First-principles data

Bi<sub>2</sub>SOTe (space group I-4m2) by HSE06 hybrid DFT (remark: doubtful: it includes the strain energy of another functional's geometry) → mixing energy relative to Bi<sub>2</sub>O<sub>2</sub>Te and Bi<sub>2</sub>S<sub>2</sub>Te in the I4/mmm structure 201.1 meV per atom
Bi<sub>4</sub>SO<sub>3</sub>Te<sub>2</sub> (space group C222) by SevenNet-l3i5 (machine-learned potential) (remark: doubtful: the cell and its end members may not have kept one structure) → mixing energy relative to Bi<sub>2</sub>O<sub>2</sub>Te and Bi<sub>2</sub>S<sub>2</sub>Te in the I4/mmm structure 66.62 meV per atom
Bi<sub>4</sub>S<sub>3</sub>OTe<sub>2</sub> (space group C222) by r2SCAN meta-GGA (remark: doubtful: the cell and its end members may not have kept one structure) → mixing energy relative to Bi<sub>2</sub>O<sub>2</sub>Te and Bi<sub>2</sub>S<sub>2</sub>Te in the I4/mmm structure 75.80 meV per atom